Crystal, Symmetry, System, Theory, Harmonic mean of the directional hole effective masses [m0], ΔE vs. the undeformed cell [meV per atom], Average in-plane stress (σxx + σyy)/2 (tensile > 0) [GPa]
tetragonal Ba3Sn2TiO9, #123, (100)-plane biaxial strain: +0.8%, r2SCAN, 1.798, 1.540, 2.563